Computed values

Ta2AsP (No. 44) was studied in DFT-PBE, where its mean atomic volume equals 16.7 Å3/atom.

Within DFT-PBE, ZrPtSiGe (Pmn21) is found to have a mean atomic volume of 17.4 Å3/atom.

Within DFT-PBE, Sn3Si5 (No. 6) is found to have a mean atomic volume of 25.7 Å3/atom.

Within AM05, La2YScO6 (R3) is found to have a mean atomic volume of 14.4 Å3/atom.

Sc2GaAlN4 (No. 156) was studied in DFT-PBEsol, where its mean atomic volume equals 12.5 Å3/atom.

Within DFT-PBE, Sn3Si2GeC6 (No. 8) is found to have a mean atomic volume of 13.7 Å3/atom.

Pt2Ni3Cu (No. 10) was studied in PET-OMat-S (machine-learned potential), where its mean atomic volume equals 12.7 Å3/atom.

Hg2Zn3S4Se (No. 44) was studied in DFT-PBEsol, where its mean atomic volume equals 22.2 Å3/atom.

Within DFT (r2SCAN), W3NbC3 (No. 8) is found to have a mean atomic volume of 11.5 Å3/atom.

Si4Ge3C (No. 156) was studied in SevenNet-l3i5 (machine-learned potential), where its mean atomic volume equals 18.9 Å3/atom.

BaPbF2ClI (Pm) was studied in DFT-PBEsol, where its mean atomic volume equals 24.4 Å3/atom.

KNiS2 (No. 15) was studied in DFT-PBE, where its mean atomic volume equals 23.7 Å3/atom.